Relaxed structures from a DFT study of Ni substituting for Al at the (112)[1-10] symmetric tilt grain boundary in θ-CuAl2

They can include metastable forms and reference structures, such as a clean host or a free molecule. Learned potentials proposed many of the starting structures, and made any amorphous part.

A periodic cell (91 Al, 46 Cu and 1 Ni atoms), relaxed in r2SCAN with the first 26 atoms held:
138
Lattice="8.4873 4.8752 0 0 9.7504 0 0 0 24.1337" pbc="T T T"
Cu 2.206 10.492 0.028
Al 5.259 6.214 0.235
Cu 5.397 8.657 0.212
Al 5.373 11.349 0.301
Al 1.018 3.475 0.866
Al 1.043 8.431 1.056
Cu 7.33 7.245 1.544
Cu 3.241 7.186 1.645
Cu 7.439 12.091 1.563
Cu 3.236 2.311 1.651
Al 3.938 4.649 1.85
Al 6.684 4.675 1.794
Al 3.839 9.618 1.832
Al 6.823 9.653 1.849
Cu 1.075 7.252 22.241
Cu 5.279 7.357 22.188
Al 4.603 9.841 22.171
Cu 5.276 12.266 22.185
Cu 1.073 2.346 22.286
Al 7.438 8.477 22.813
Al 7.352 13.242 23.09
Al 3.236 3.047 23.456
Al 3.141 7.976 23.458
Al 8.261 5.855 23.911
Al 8.46 10.733 23.936
Cu 2.489 5.522 24.067
Al 1.085 1.112 2.41
Al 1.131 5.886 2.399
Al 5.324 7.291 3.095
Al 5.345 12.123 3.079
Cu 7.454 6.038 3.746
Al 2.425 3.533 3.835
Cu 3.233 6 3.821
Al 2.443 8.403 3.834
Al 8.251 8.426 3.791
Cu 3.22 10.893 3.839
Cu 7.489 10.925 3.802
Al 8.254 13.324 3.775
Al 5.352 4.729 4.469
Al 5.348 9.61 4.474
Al 1.095 1.225 5.229
Al 1.118 6.09 5.231
Al 3.993 2.372 5.92
Cu 3.232 4.802 5.918
Cu 7.478 4.842 5.852
Al 3.999 7.245 5.909
Al 6.717 7.275 5.868
Cu 3.226 9.688 5.911
Cu 7.472 9.716 5.875
Al 6.705 12.158 5.88
Al 1.111 8.438 6.537
Al 1.107 3.571 6.558
Al 5.358 4.893 7.299
Al 5.351 9.78 7.312
Al 8.284 6.128 7.935
Al 8.289 11.016 7.932
Cu 7.487 13.396 7.949
Cu 3.224 3.618 8.023
Al 2.467 6.062 8.013
Cu 3.239 8.475 8.001
Cu 7.487 8.526 7.952
Al 2.466 10.941 8.014
Al 5.355 7.229 8.623
Al 5.348 12.124 8.65
Al 1.119 8.662 9.337
Al 1.102 3.735 9.393
Al 6.754 4.968 9.874
Al 6.805 9.882 9.889
Al 3.995 9.701 10.024
Cu 3.227 2.349 10.143
Al 3.891 4.785 10.133
Cu 3.203 7.251 10.134
Cu 7.428 7.353 10.111
Cu 7.421 12.284 10.161
Al 1.026 6.147 10.887
Al 1.116 1.392 11.078
Al 5.394 6.662 11.419
Al 5.326 11.581 11.448
Al 0.166 8.718 11.852
Al 8.366 8.749 11.878
Cu 5.87 9.14 11.989
Cu 6.259 4.135 12.119
Cu 3.125 5.979 12.315
Al 3.234 8.416 12.296
Al 3.09 3.285 12.372
Ni 7.587 11.083 12.517
Al 7.401 6.114 13.323
Cu 0.998 2.527 13.608
Cu 1.187 7.382 13.581
Cu 5.259 7.457 13.73
Cu 5.176 12.316 13.733
Al 1.474 4.99 13.763
Al 1.743 9.94 13.823
Al 4.649 5.013 13.916
Al 4.48 10.003 13.934
Al 7.279 9.086 14.348
Al 7.411 13.165 14.365
Al 3.091 2.51 15.139
Al 3.161 7.33 15.134
Al 0.238 1.314 15.839
Cu 0.965 3.74 15.808
Cu 1.013 8.581 15.784
Cu 5.26 3.73 15.895
Al 0.249 6.201 15.864
Al 6.039 6.238 15.91
Cu 5.256 8.647 15.876
Al 6.027 11.109 15.934
Al 3.129 5.016 16.52
Al 3.118 9.891 16.517
Al 7.368 8.555 17.247
Al 7.389 13.413 17.245
Al 1.763 2.481 17.903
Cu 1.013 4.913 17.925
Al 1.775 7.352 17.92
Cu 1.004 9.784 17.894
Cu 5.261 4.937 17.963
Al 4.488 7.384 17.96
Cu 5.244 9.826 17.983
Al 4.467 12.262 17.979
Al 7.382 6.199 18.579
Al 7.382 11.071 18.592
Al 3.137 4.854 19.36
Al 3.121 9.728 19.35
Cu 1.003 1.235 20
Al 0.201 3.616 19.981
Al 6.038 3.683 20.048
Cu 1.004 6.114 20.009
Cu 5.263 6.15 20.048
Al 0.216 8.501 19.985
Al 6.027 8.565 20.059
Cu 5.256 11.013 20.072
Al 3.125 2.502 20.686
Al 3.131 7.39 20.681
Al 7.388 5.94 21.372
Al 7.397 10.927 21.397
Al 1.726 4.749 21.906
Al 1.75 9.657 21.919
Al 4.548 4.928 22.077

A slab (91 Al, 46 Cu and 1 Ni atoms), relaxed in r2SCAN with the first 26 atoms held:
138
Lattice="8.4873 4.8752 0 0 9.7504 0 0 0 36.73" pbc="T T F"
Al 4.653 9.861 16.33
Cu 5.326 12.283 16.344
Cu 1.134 2.365 16.442
Cu 1.128 7.278 16.404
Cu 5.34 7.372 16.353
Al 7.498 8.501 16.944
Al 7.402 13.268 17.236
Al 3.289 3.054 17.622
Al 3.202 7.982 17.62
Al 0.022 5.878 18.091
Al 8.321 5.877 18.073
Cu 2.542 5.522 18.235
Cu 2.274 10.495 18.33
Al 5.314 6.227 18.544
Cu 5.461 8.673 18.502
Al 5.428 11.358 18.605
Al 1.071 3.484 19.176
Al 1.094 8.432 19.334
Cu 7.394 7.242 19.864
Cu 7.496 12.094 19.878
Cu 3.29 2.313 19.969
Cu 3.291 7.186 19.957
Al 6.75 4.679 20.083
Al 3.899 9.619 20.14
Al 6.899 9.654 20.135
Al 3.986 4.658 20.159
Al 3.205 8.316 6.545
Al 3.199 3.481 6.977
Cu 3.197 6.043 7.18
Al 7.555 6.23 7.543
Al 7.322 11.102 7.537
Al 1.127 4.963 7.657
Al 5.258 4.969 7.691
Cu 1.132 7.436 7.792
Cu 5.269 7.443 7.807
Cu 1.137 2.539 7.92
Cu 5.263 12.295 7.93
Al 1.747 9.945 7.955
Al 4.642 9.95 7.976
Al 7.39 8.649 8.603
Al 7.49 13.519 8.594
Al 3.202 7.394 9.351
Al 3.204 2.4 9.47
Cu 1.093 3.789 10.005
Cu 5.311 3.796 10.024
Al 0.333 6.221 10.021
Al 6.064 6.238 10.045
Cu 1.067 8.616 10.009
Cu 5.325 8.627 10.04
Al 0.315 1.348 10.062
Al 6.084 11.11 10.08
Al 3.201 5.056 10.682
Al 3.194 9.833 10.71
Al 7.44 8.58 11.436
Al 7.437 13.452 11.434
Al 1.839 2.514 12.095
Cu 1.076 4.947 12.102
Cu 5.317 4.962 12.131
Al 1.841 7.39 12.087
Al 4.542 7.405 12.112
Cu 1.064 9.822 12.105
Cu 5.322 9.842 12.146
Al 4.558 12.285 12.119
Al 7.439 6.228 12.747
Al 7.44 11.099 12.754
Al 3.196 4.882 13.525
Al 3.191 9.729 13.518
Al 0.257 3.646 14.149
Cu 1.066 1.27 14.18
Al 6.097 3.706 14.21
Cu 1.06 6.146 14.175
Cu 5.323 6.174 14.212
Al 0.271 8.528 14.164
Al 6.087 8.588 14.225
Cu 5.315 11.038 14.229
Al 3.188 2.526 14.854
Al 3.193 7.408 14.863
Al 7.441 5.952 15.543
Al 7.452 10.95 15.558
Al 1.78 4.774 16.071
Al 1.82 9.682 16.082
Al 4.603 4.946 16.241
Al 1.134 1.108 20.707
Al 1.181 5.895 20.694
Al 5.376 7.281 21.392
Al 5.402 12.13 21.377
Al 2.467 3.542 22.136
Cu 3.273 6.016 22.137
Cu 7.503 6.041 22.052
Al 2.48 8.413 22.126
Al 8.303 8.424 22.098
Cu 3.264 10.904 22.142
Cu 7.548 10.934 22.106
Al 8.303 13.334 22.077
Al 5.405 9.602 22.709
Al 5.392 4.729 22.754
Al 1.137 1.237 23.54
Al 1.164 6.112 23.558
Cu 7.526 4.854 24.146
Al 3.992 2.391 24.25
Cu 3.252 4.809 24.216
Al 4.027 7.271 24.224
Al 6.769 7.275 24.207
Cu 3.248 9.693 24.195
Cu 7.565 9.696 24.172
Al 6.724 12.152 24.164
Al 1.154 3.554 24.919
Al 1.173 8.477 24.909
Al 5.428 9.793 25.371
Al 5.358 4.948 25.526
Al 8.302 10.999 26.244
Cu 7.526 13.35 26.199
Al 2.523 6.103 26.303
Al 8.427 6.109 26.261
Cu 3.274 8.476 26.338
Cu 7.515 8.52 26.326
Cu 3.24 3.626 26.354
Al 2.73 10.889 26.481
Al 5.37 7.347 27.041
Al 5.407 12.173 26.972
Ni 4.891 9.929 27.571
Al 1.068 8.623 27.74
Al 1.133 3.559 27.8
Al 6.531 4.97 27.873
Al 3.544 4.816 28.54
Al 7.264 9.72 28.533
Cu 3.344 2.343 28.623
Cu 7.407 7.216 28.554
Cu 3.301 7.273 28.56
Cu 7.46 12.32 28.602
Al 1.112 6.131 28.749
Al 1.02 1.256 29.125
Al 3.157 9.613 29.197
Cu 5.352 8.528 29.51
Cu 5.41 3.737 29.665
Al 5.39 11.109 29.697
Al 5.371 6.213 29.96
Al 7.644 4.643 30.263

A slab (91 Al, 46 Cu and 1 Ni atoms), relaxed in r2SCAN with the first 26 atoms held:
138
Lattice="8.4873 4.8752 0 0 9.7504 0 0 0 36.73" pbc="T T F"
Al 4.653 9.861 16.33
Cu 5.326 12.283 16.344
Cu 1.134 2.365 16.442
Cu 1.128 7.278 16.404
Cu 5.34 7.372 16.353
Al 7.498 8.501 16.944
Al 7.402 13.268 17.236
Al 3.289 3.054 17.622
Al 3.202 7.982 17.62
Al 0.022 5.878 18.091
Al 8.321 5.877 18.073
Cu 2.542 5.522 18.235
Cu 2.274 10.495 18.33
Al 5.314 6.227 18.544
Cu 5.461 8.673 18.502
Al 5.428 11.358 18.605
Al 1.071 3.484 19.176
Al 1.094 8.432 19.334
Cu 7.394 7.242 19.864
Cu 7.496 12.094 19.878
Cu 3.29 2.313 19.969
Cu 3.291 7.186 19.957
Al 6.75 4.679 20.083
Al 3.899 9.619 20.14
Al 6.899 9.654 20.135
Al 3.986 4.658 20.159
Al 3.207 8.313 6.544
Al 3.2 3.48 6.975
Cu 3.199 6.042 7.184
Al 7.556 6.229 7.54
Al 7.323 11.101 7.538
Al 1.127 4.961 7.655
Al 5.26 4.967 7.691
Cu 1.134 7.435 7.792
Cu 5.27 7.442 7.806
Cu 1.137 2.537 7.917
Cu 5.264 12.293 7.929
Al 1.751 9.944 7.955
Al 4.643 9.948 7.976
Al 7.391 8.646 8.603
Al 7.491 13.518 8.594
Al 3.204 7.394 9.351
Al 3.205 2.399 9.468
Cu 1.094 3.788 10.002
Cu 5.313 3.794 10.024
Al 0.333 6.22 10.02
Al 6.066 6.236 10.045
Cu 1.068 8.615 10.009
Cu 5.326 8.625 10.041
Al 0.316 1.347 10.061
Al 6.084 11.108 10.08
Al 3.202 5.054 10.679
Al 3.195 9.833 10.709
Al 7.442 8.579 11.435
Al 7.438 13.451 11.436
Al 1.839 2.513 12.095
Cu 1.077 4.946 12.1
Cu 5.318 4.961 12.13
Al 1.842 7.389 12.086
Al 4.543 7.404 12.113
Cu 1.065 9.821 12.104
Cu 5.323 9.84 12.147
Al 4.558 12.283 12.119
Al 7.441 6.227 12.745
Al 7.441 11.097 12.754
Al 3.197 4.879 13.524
Al 3.191 9.728 13.517
Al 0.258 3.645 14.149
Cu 1.067 1.268 14.18
Al 6.098 3.704 14.209
Cu 1.062 6.145 14.173
Cu 5.325 6.172 14.212
Al 0.272 8.526 14.163
Al 6.09 8.586 14.228
Cu 5.315 11.037 14.23
Al 3.188 2.525 14.852
Al 3.194 7.405 14.864
Al 7.442 5.951 15.543
Al 7.454 10.951 15.557
Al 1.781 4.774 16.07
Al 1.818 9.681 16.083
Al 4.601 4.946 16.241
Al 1.145 1.107 20.706
Al 1.178 5.891 20.702
Al 5.38 7.305 21.395
Al 5.403 12.118 21.381
Cu 7.508 6.042 22.038
Al 2.461 3.54 22.118
Cu 3.279 6.028 22.124
Al 2.493 8.422 22.142
Al 8.29 8.428 22.1
Cu 7.542 10.923 22.116
Al 8.315 13.325 22.065
Cu 3.277 10.896 22.154
Al 5.402 4.737 22.711
Al 5.4 9.61 22.798
Al 1.147 1.205 23.527
Al 1.151 6.114 23.555
Cu 7.537 4.836 24.119
Al 4.03 2.394 24.223
Cu 3.244 4.823 24.184
Al 4.005 7.269 24.247
Al 6.75 7.266 24.184
Cu 3.283 9.698 24.236
Cu 7.512 9.704 24.206
Al 6.761 12.138 24.17
Al 1.131 3.564 24.762
Al 1.186 8.45 24.901
Al 5.377 4.907 25.432
Al 5.388 9.784 25.649
Al 8.36 6.091 26.221
Cu 7.573 13.336 26.183
Cu 3.29 3.651 26.299
Al 2.475 6.078 26.334
Cu 7.44 8.493 26.322
Al 2.586 10.959 26.346
Cu 3.264 8.508 26.365
Al 8.211 10.932 26.365
Al 5.353 7.235 26.92
Al 5.379 12.188 26.884
Al 1.133 3.481 27.387
Al 6.455 4.929 27.788
Al 1.038 8.587 27.791
Cu 7.415 7.139 28.54
Cu 3.313 7.221 28.51
Cu 7.432 12.251 28.531
Cu 3.306 2.367 28.592
Al 3.333 4.755 28.741
Al 3.303 9.655 28.676
Al 7.512 9.574 28.786
Al 1.131 6.154 28.961
Al 1.103 1.312 29.172
Cu 5.368 8.54 29.24
Al 5.412 11.031 29.417
Cu 5.386 3.687 29.572
Ni 1.166 3.782 29.552
Al 5.334 6.2 29.828
Al 7.628 4.662 30.134

A slab (92 Al and 46 Cu atoms), relaxed in r2SCAN with the first 26 atoms held:
138
Lattice="8.4873 4.8752 0 0 9.7504 0 0 0 36.73" pbc="T T F"
Al 4.653 9.861 16.33
Cu 5.326 12.283 16.344
Cu 1.134 2.365 16.442
Cu 1.128 7.278 16.404
Cu 5.34 7.372 16.353
Al 7.498 8.501 16.944
Al 7.402 13.268 17.236
Al 3.289 3.054 17.622
Al 3.202 7.982 17.62
Al 0.022 5.878 18.091
Al 8.321 5.877 18.073
Cu 2.542 5.522 18.235
Cu 2.274 10.495 18.33
Al 5.314 6.227 18.544
Cu 5.461 8.673 18.502
Al 5.428 11.358 18.605
Al 1.071 3.484 19.176
Al 1.094 8.432 19.334
Cu 7.394 7.242 19.864
Cu 7.496 12.094 19.878
Cu 3.29 2.313 19.969
Cu 3.291 7.186 19.957
Al 6.75 4.679 20.083
Al 3.899 9.619 20.14
Al 6.899 9.654 20.135
Al 3.986 4.658 20.159
Al 3.209 8.314 6.539
Al 3.203 3.48 6.976
Cu 3.201 6.042 7.182
Al 7.558 6.229 7.543
Al 7.326 11.101 7.539
Al 1.13 4.961 7.659
Al 5.261 4.967 7.693
Cu 1.135 7.435 7.792
Cu 5.272 7.442 7.806
Cu 1.139 2.537 7.918
Cu 5.266 12.293 7.931
Al 1.754 9.944 7.955
Al 4.643 9.948 7.977
Al 7.393 8.647 8.604
Al 7.493 13.518 8.595
Al 3.206 7.396 9.348
Al 3.207 2.399 9.47
Cu 1.096 3.788 10.004
Cu 5.314 3.794 10.026
Al 0.335 6.22 10.022
Al 6.066 6.237 10.046
Cu 1.069 8.615 10.009
Cu 5.328 8.625 10.041
Al 0.318 1.346 10.062
Al 6.086 11.108 10.081
Al 3.203 5.056 10.678
Al 3.197 9.832 10.711
Al 7.443 8.579 11.436
Al 7.439 13.453 11.435
Al 1.84 2.513 12.096
Cu 1.078 4.947 12.101
Cu 5.318 4.962 12.131
Al 1.844 7.389 12.086
Al 4.544 7.405 12.113
Cu 1.066 9.82 12.105
Cu 5.325 9.84 12.148
Al 4.559 12.283 12.12
Al 7.442 6.227 12.746
Al 7.442 11.098 12.753
Al 3.197 4.88 13.525
Al 3.193 9.727 13.517
Al 0.259 3.645 14.148
Cu 1.067 1.268 14.181
Al 6.098 3.705 14.21
Cu 1.061 6.145 14.174
Cu 5.325 6.172 14.213
Al 0.273 8.526 14.164
Al 6.09 8.587 14.228
Cu 5.317 11.037 14.231
Al 3.189 2.524 14.851
Al 3.193 7.406 14.864
Al 7.443 5.953 15.543
Al 7.454 10.951 15.559
Al 1.781 4.774 16.07
Al 1.818 9.681 16.084
Al 4.6 4.946 16.24
Al 1.144 1.105 20.707
Al 1.177 5.893 20.7
Al 5.381 7.301 21.393
Al 5.401 12.117 21.381
Cu 7.51 6.04 22.042
Al 2.463 3.536 22.116
Cu 3.278 6.023 22.119
Al 2.493 8.419 22.143
Al 8.291 8.427 22.1
Cu 7.54 10.921 22.112
Al 8.312 13.322 22.07
Cu 3.271 10.894 22.155
Al 5.399 4.735 22.72
Al 5.399 9.605 22.798
Al 1.144 1.211 23.54
Al 1.15 6.101 23.549
Cu 7.529 4.829 24.125
Al 4.025 2.385 24.226
Cu 3.245 4.814 24.175
Al 4.011 7.263 24.24
Al 6.753 7.26 24.185
Cu 3.283 9.688 24.234
Cu 7.508 9.695 24.197
Al 6.749 12.131 24.166
Al 1.124 3.566 24.822
Al 1.179 8.447 24.878
Al 5.369 4.88 25.464
Al 5.389 9.781 25.658
Al 8.363 6.092 26.222
Cu 7.564 13.322 26.189
Cu 3.263 3.623 26.284
Al 2.466 6.075 26.294
Cu 7.448 8.486 26.315
Al 8.231 10.928 26.326
Al 2.581 10.957 26.348
Cu 3.258 8.505 26.369
Al 5.346 7.218 26.924
Al 5.36 12.175 26.927
Al 1.125 3.508 27.508
Al 6.507 4.918 27.828
Al 1.04 8.55 27.761
Al 3.502 4.788 28.522
Cu 3.302 7.22 28.518
Cu 7.405 7.165 28.517
Cu 7.432 12.217 28.542
Cu 3.23 2.388 28.671
Al 7.42 9.621 28.669
Al 3.297 9.66 28.671
Al 1.148 6.103 28.922
Al 1.036 1.195 29.171
Cu 5.347 8.536 29.273
Al 5.367 11.039 29.504
Cu 5.388 3.677 29.599
Al 5.357 6.199 29.862
Al 1.257 3.688 30.161
Al 7.603 4.587 30.228

A slab (91 Al, 46 Cu and 1 Ni atoms), relaxed in r2SCAN with the first 26 atoms held:
138
Lattice="8.4873 4.8752 0 0 9.7504 0 0 0 36.73" pbc="T T F"
Al 4.653 9.861 16.33
Cu 5.326 12.283 16.344
Cu 1.134 2.365 16.442
Cu 1.128 7.278 16.404
Cu 5.34 7.372 16.353
Al 7.498 8.501 16.944
Al 7.402 13.268 17.236
Al 3.289 3.054 17.622
Al 3.202 7.982 17.62
Al 0.022 5.878 18.091
Al 8.321 5.877 18.073
Cu 2.542 5.522 18.235
Cu 2.274 10.495 18.33
Al 5.314 6.227 18.544
Cu 5.461 8.673 18.502
Al 5.428 11.358 18.605
Al 1.071 3.484 19.176
Al 1.094 8.432 19.334
Cu 7.394 7.242 19.864
Cu 7.496 12.094 19.878
Cu 3.29 2.313 19.969
Cu 3.291 7.186 19.957
Al 6.75 4.679 20.083
Al 3.899 9.619 20.14
Al 6.899 9.654 20.135
Al 3.986 4.658 20.159
Al 3.206 8.314 6.547
Al 3.201 3.479 6.976
Cu 3.199 6.042 7.181
Al 7.555 6.23 7.546
Al 7.325 11.102 7.54
Al 1.13 4.962 7.662
Al 5.258 4.968 7.694
Cu 1.133 7.435 7.794
Cu 5.27 7.443 7.808
Cu 1.137 2.538 7.921
Cu 5.265 12.294 7.932
Al 1.752 9.945 7.959
Al 4.64 9.95 7.98
Al 7.391 8.649 8.605
Al 7.491 13.518 8.597
Al 3.203 7.392 9.352
Al 3.205 2.4 9.471
Cu 1.093 3.788 10.007
Cu 5.312 3.795 10.026
Al 0.333 6.221 10.024
Al 6.065 6.237 10.047
Cu 1.068 8.615 10.012
Cu 5.326 8.626 10.043
Al 0.316 1.347 10.064
Al 6.085 11.109 10.082
Al 3.201 5.056 10.682
Al 3.195 9.832 10.711
Al 7.44 8.58 11.437
Al 7.438 13.452 11.436
Al 1.839 2.514 12.098
Cu 1.076 4.947 12.104
Cu 5.317 4.961 12.132
Al 1.841 7.389 12.089
Al 4.542 7.404 12.114
Cu 1.065 9.821 12.107
Cu 5.322 9.841 12.147
Al 4.559 12.284 12.121
Al 7.44 6.227 12.748
Al 7.441 11.099 12.753
Al 3.196 4.883 13.524
Al 3.192 9.729 13.52
Cu 1.067 1.269 14.182
Al 0.258 3.646 14.151
Al 6.098 3.705 14.21
Cu 1.059 6.145 14.176
Cu 5.325 6.174 14.213
Al 0.272 8.527 14.166
Al 6.088 8.587 14.227
Cu 5.316 11.037 14.23
Al 3.189 2.526 14.853
Al 3.193 7.406 14.862
Al 7.442 5.952 15.543
Al 7.452 10.953 15.56
Al 1.781 4.775 16.071
Al 1.82 9.681 16.084
Al 4.601 4.946 16.241
Al 1.138 1.108 20.708
Al 1.185 5.896 20.706
Al 5.375 7.267 21.38
Al 5.403 12.13 21.382
Al 2.463 3.55 22.139
Cu 7.506 6.034 22.055
Al 2.48 8.42 22.131
Al 8.304 8.425 22.1
Cu 3.266 10.913 22.139
Cu 7.559 10.933 22.102
Al 8.314 13.332 22.061
Cu 3.27 6.01 22.151
Al 5.387 4.732 22.744
Al 5.409 9.591 22.663
Al 1.138 1.25 23.547
Al 1.156 6.135 23.602
Cu 7.549 4.826 24.141
Al 3.985 2.422 24.238
Al 3.991 7.283 24.225
Al 6.747 7.265 24.165
Cu 3.235 9.716 24.197
Cu 7.557 9.709 24.173
Al 6.768 12.164 24.157
Cu 3.216 4.821 24.257
Al 1.121 3.562 24.945
Al 1.203 8.482 24.961
Al 5.393 10.006 25.27
Al 5.378 4.743 25.468
Al 8.358 6.133 26.226
Cu 7.551 13.334 26.231
Al 2.483 6.163 26.342
Cu 7.41 8.511 26.296
Cu 3.24 3.626 26.394
Cu 3.396 8.601 26.381
Al 8.126 10.938 26.438
Al 2.572 10.957 26.445
Al 5.334 7.068 26.719
Al 5.354 12.193 27.078
Al 5.51 9.541 27.673
Al 1.054 3.664 27.782
Al 1.121 8.408 27.819
Al 6.534 4.989 27.858
Ni 1.115 6.033 28.341
Cu 3.413 7.347 28.539
Cu 7.257 7.379 28.518
Cu 3.247 2.418 28.634
Cu 7.404 12.321 28.646
Al 3.227 4.905 28.791
Al 0.901 1.237 28.93
Al 3.209 9.711 29.089
Al 7.686 9.83 29.285
Cu 5.291 3.786 29.565
Al 5.308 6.273 29.868
Cu 5.417 8.689 29.861
Al 5.361 11.167 29.864
Al 7.545 4.662 30.278

A slab (91 Al, 46 Cu and 1 Ni atoms), relaxed in r2SCAN with the first 26 atoms held:
138
Lattice="8.4873 4.8752 0 0 9.7504 0 0 0 36.73" pbc="T T F"
Al 4.653 9.861 16.33
Cu 5.326 12.283 16.344
Cu 1.134 2.365 16.442
Cu 1.128 7.278 16.404
Cu 5.34 7.372 16.353
Al 7.498 8.501 16.944
Al 7.402 13.268 17.236
Al 3.289 3.054 17.622
Al 3.202 7.982 17.62
Al 0.022 5.878 18.091
Al 8.321 5.877 18.073
Cu 2.542 5.522 18.235
Cu 2.274 10.495 18.33
Al 5.314 6.227 18.544
Cu 5.461 8.673 18.502
Al 5.428 11.358 18.605
Al 1.071 3.484 19.176
Al 1.094 8.432 19.334
Cu 7.394 7.242 19.864
Cu 7.496 12.094 19.878
Cu 3.29 2.313 19.969
Cu 3.291 7.186 19.957
Al 6.75 4.679 20.083
Al 3.899 9.619 20.14
Al 6.899 9.654 20.135
Al 3.986 4.658 20.159
Al 3.204 8.315 6.547
Al 3.199 3.483 6.979
Cu 3.198 6.043 7.183
Al 7.555 6.232 7.542
Al 7.322 11.102 7.541
Al 1.127 4.963 7.661
Al 5.26 4.969 7.69
Cu 1.132 7.436 7.793
Cu 5.27 7.444 7.806
Cu 1.136 2.539 7.921
Cu 5.263 12.295 7.932
Al 1.749 9.946 7.957
Al 4.642 9.95 7.978
Al 7.389 8.649 8.605
Al 7.491 13.52 8.595
Al 3.203 7.394 9.351
Al 3.203 2.4 9.471
Cu 1.093 3.79 10.005
Cu 5.311 3.796 10.026
Al 0.332 6.222 10.023
Al 6.064 6.238 10.046
Cu 1.067 8.616 10.011
Cu 5.325 8.627 10.041
Al 0.315 1.349 10.064
Al 6.084 11.109 10.082
Al 3.2 5.057 10.682
Al 3.194 9.834 10.711
Al 7.44 8.578 11.437
Al 7.438 13.455 11.435
Al 1.837 2.515 12.097
Cu 1.073 4.947 12.103
Cu 5.316 4.963 12.131
Al 1.842 7.389 12.088
Al 4.542 7.404 12.114
Cu 1.066 9.822 12.106
Cu 5.321 9.841 12.148
Al 4.558 12.285 12.12
Al 7.44 6.227 12.747
Al 7.439 11.101 12.754
Al 3.195 4.885 13.523
Al 3.191 9.727 13.521
Cu 1.067 1.269 14.182
Al 0.256 3.646 14.152
Al 6.099 3.706 14.21
Cu 1.058 6.147 14.175
Cu 5.325 6.172 14.214
Al 0.271 8.528 14.163
Al 6.086 8.587 14.227
Cu 5.314 11.038 14.23
Al 3.188 2.529 14.853
Al 3.193 7.404 14.864
Al 7.443 5.952 15.542
Al 7.451 10.951 15.56
Al 1.783 4.775 16.068
Al 1.814 9.681 16.086
Al 4.598 4.948 16.244
Al 1.144 1.106 20.718
Al 1.179 5.904 20.696
Al 5.377 7.29 21.384
Al 5.4 12.104 21.373
Al 2.465 3.54 22.131
Cu 3.267 6.024 22.121
Cu 7.514 6.042 22.065
Al 2.48 8.421 22.138
Al 8.308 8.429 22.085
Cu 7.545 10.927 22.106
Al 8.311 13.328 22.09
Cu 3.271 10.895 22.167
Al 5.404 4.708 22.659
Al 5.395 9.598 22.744
Al 1.143 1.239 23.581
Al 1.155 6.143 23.569
Al 4.011 2.393 24.23
Cu 3.235 4.831 24.198
Cu 7.554 4.837 24.178
Al 6.768 7.288 24.17
Cu 3.225 9.684 24.242
Cu 7.551 9.71 24.159
Al 6.769 12.15 24.2
Al 3.964 7.293 24.25
Al 1.198 3.592 24.93
Al 1.111 8.454 24.983
Al 5.387 5.13 25.251
Al 5.375 9.628 25.48
Cu 7.569 8.464 26.222
Al 2.458 11.022 26.32
Al 8.38 11.012 26.266
Cu 7.393 13.389 26.337
Cu 3.38 3.684 26.37
Cu 3.206 8.503 26.406
Al 2.623 6.06 26.501
Al 8.155 6.053 26.465
Al 5.315 11.921 26.791
Al 5.394 7.323 27.068
Al 1.158 3.766 27.749
Al 5.422 4.679 27.653
Al 1.042 8.54 27.861
Al 6.545 9.842 27.875
Cu 7.3 12.172 28.526
Cu 3.366 2.469 28.573
Ni 7.561 4.959 28.619
Cu 7.512 7.55 28.624
Al 3.51 9.736 28.592
Cu 3.366 7.255 28.672
Al 1.106 1.309 28.866
Al 1.01 6.169 29.05
Al 3.264 4.835 29.269
Cu 5.405 8.607 29.644
Cu 5.455 3.744 29.801
Al 5.718 6.21 29.796
Al 5.364 11.114 29.93
Al 7.632 9.609 30.28
